Computed values

Crystal, Case, Theory, Remark, Shortest Sn-O bond distance [Å], Distance from Sn to its farthest bonded O neighbor [Å], d(Sn–F_ads) [Å]
bare rutile SnO2(110), "surface Sn atom (bonded to 5 O, and to F of the adsorbate; 1.5 Å below the adsorbate-free surface's top heavy atom) beside reacted MoF6 (split into F5Mo (on O and Sn) and F (on Sn)), coverage 0.78 per nm²", r²SCAN+rVV10, other products may be lower, 2.03, 2.08, 2.12